Computed values

Formula & Space group & Method & Result \\
\hline
monoclinic KSbO₂ & C2/c & HSE06 & theoretical direct band gap 2.81 eV \\
monoclinic VCrSe₃ & P2₁/m & r²SCAN+rVV10 & mass density 5.68 g/cm³; ΔE vs. competing phases 17 meV per atom; cohesive energy Ec 4.27 eV atom⁻¹ \\